DFT results

Calculations on an O atom (bonded to 2 Ga and 1 Zn at 1.80 to 1.99 Å) in low-density amorphous structure of InGaZnO$_4$ at 4.75 grams per cubic centimetre (quenched sample no. 4, free of defects) with r2SCAN (remark: such values missed their lab check; a learned potential made the glass) yield a ¹⁷O quadrupolar coupling constant C_Q of 5.82 MHz and an electric field gradient asymmetry parameter of 0.69.